non-crystalline InGaZnO4 formed by cooling at 3 kelvin per picosecond, O atom (bonded to 2 In and 1 Ga; 2.83 Å from the defect) at an O vacancy (charge +2; the missing O was bonded to 1 In and 2 Ga; nearest metals Ga at 2.4 Å, Zn at 2.7 Å, Ga at 2.7 Å, In at 2.8 Å and Zn at 2.8 Å); r2SCAN (remark: such values missed their lab check; a learned potential made the glass); ¹⁷O QCC (C_Q): 5.50 MHz; electric field gradient asymmetry parameter: 0.68